1. cubic YZrRhCu [#216]: DFT (r2SCAN) absorption of a small sphere in water (400 to 700 nm) 21 μm²/μm³, absorption of a small sphere in water (700 to 1350 nm) 7.3 μm²/μm³
2. monoclinic Mg5Ga2 (pentamagnesium digallide) [#15]: DFT (r2SCAN) interband ε2 (3 eV) 11, interband ε2 (5 eV) 2.0
3. hexagonal Ca3La3(BO3)5 [#186]: r2SCAN + spin-orbit coupling valence spin splitting 0.00 meV, conduction spin splitting 0.00 meV
4. orthorhombic CoAl2TeO8 [#65]: r2SCAN+U net magnetic moment 0.0 μB per atom
5. orthorhombic BiHfZrO6 [#35]: DFT (r2SCAN) mean electron effective mass 1.10 electron masses
6. rhombohedral Tl2MoI6 [#148]: hybrid DFT (HSE06) calculated gap of one spin 2.61 eV
7. Mg2PtCu [P4/mmm]: DFT (r2SCAN) interband ε2 (0.5 eV) 54, interband ε2 (0.75 eV) 40, interband ε2 (1 eV) 36, interband ε2 (1.25 eV) 30, interband ε2 (1.5 eV) 17, interband ε2 (2 eV) 13
8. orthorhombic Sr7Pt3 [#62]: DFT (r2SCAN) reflectance (450 nm) 36 %, reflectance (550 nm) 56 %, reflectance (633 nm) 57 %, reflectance (650 nm) 57 %
9. trigonal LaYPd2As2 [#164]: DFT (r2SCAN) interband ε2 (3 eV) 11, interband ε2 (5 eV) 8.0
10. C17H12N2 [P-1]: r2SCAN+rVV10 volume 10 Å³ per atom
11. cubic LiZrCoGe [#216]: r2SCAN shifted to the HSE06 gap direct absorption at 589 nm 0.00 per μm, efficiency of an ideal solar cell 0.5 μm thick by direct absorption 8.9 %
12. tetragonal Sr2Pd4InSi3 [#115]: DFT (r2SCAN) field gradient Vzz (Sr) 2.42 ×10²¹ V/m², field gradient's asymmetry (Sr) 0.22, quadrupole coupling size (Sr) 17.9 MHz, highest NQR line (Sr) 2.96 MHz, field gradient Vzz (In) -5.66 ×10²¹ V/m², field gradient's asymmetry (In) 0.00
13. TaNbMn2 [P4/mmm]: DFT (r2SCAN) states at Fermi level with spin-orbit coupling 0.25 per eV per atom, cohesive energy with spin-orbit coupling 5.14 eV/atom
14. Na2Mn2Se3 [C2/c]: DFT (r2SCAN) formation energy -1.1 eV per atom
15. Mg6IrAu5 [Cmmm]: DFT (r2SCAN) (remark: metallic, and in good metals electrons carry most of the heat) bulk over shear modulus 3.62, longitudinal sound speed 3.57 km/s, transverse sound speed 1.60 km/s, mean sound speed 1.81 km/s, Debye temperature 210 K, minimum lattice thermal conductivity 0.57 W/(m K)
16. monoclinic PdBr3F [#12]: DFT (r2SCAN) mean interband ε2 from 800 to 2500 nm 3.3